Simulation summary

Formula  Case  Method  Remark  Result
clean TiN (100) facet  RuO4 adsorbed on a full inhibitor layer of pyrrole (bound by pyrrole → C4H4N* + ½ H2; 3.9 per nm²), 1.78 nm² of surface per supercell  r²SCAN+rVV10  the inhibitors move aside, over an unknown barrier  shortest O–Ti distance between the molecule and the surface (O in the molecule, Ti in the surface) 1.75 Å; elevation of the precursor's Ru above the highest non-hydrogen atom of the undisturbed layer -1.4 Å; net Bader charge on the adsorbed molecule -1.81 e
bare C54-TiSi₂(001) slab  tetraisopropoxohafnium adsorbed, 1.57 nm² of surface per supercell  r²SCAN+rVV10  includes a rearrangement of the surface; the slab has a lower form  shortest O–Ti distance between the molecule and the surface (O in the molecule, Ti in the surface) 2.00 Å; shortest Hf–Si distance between the molecule and the surface (Hf in the molecule, Si in the surface) 2.81 Å; maximum Hf-O bond elongation upon adsorption 13 %; net Bader charge on the adsorbed molecule -0.37 e
a-TiO₂ with an OH site density of 4.1 sites/nm²  MoO2Cl2 adsorbed on a full inhibitor layer of ethanol (bound by EtOH + OH* → C2H5O* + H2O; 4.1 per nm²), 1.46 nm² of surface per supercell  r²SCAN+rVV10  one patch of a glass that a learned potential made  shortest O–Ti distance between the molecule and the surface (O in the molecule, Ti in the surface) 2.08 Å; minimum Mo(molecule)–O(inhibitor) distance 2.06 Å; elevation of the precursor's Mo above the highest non-hydrogen atom of the undisturbed layer -0.5 Å; net Bader charge on the adsorbed molecule -0.16 e